At the VASP (PBEsol, Makov-Payne) level, four-coordinate vacancy next to Zr in HfO$_2$ (Δμ(O) = −3 eV) shows a thermal trap depth of the first electron of 1.88 eV, a relaxation energy E$_{rel}$ of the first electron of 1.08 eV, an optical ionization energy of the first trapped electron of 2.95 eV and a correlation energy (U) of 0.384 eV.